DFT results

formula  space group  method  formation energy referenced to the Cmmm phases of Sr₄SSe₃ and Sr₄STe₃ [meV/atom]
Sr4STe2Se  Cmmm  HSE06  39.97